Computed values

[PBEsol] Mn3Fe3Co2Pt2 (P4mm, #99), lattice parameters set to Mn3Fe3Co2Ni2 values (remark: doubtful): magnetic moment = 0.64 μB per atom
[SevenNet-0 (machine-learned potential)] SrGeF6 (Fm-3m): heat of formation = -3.03 eV atom⁻¹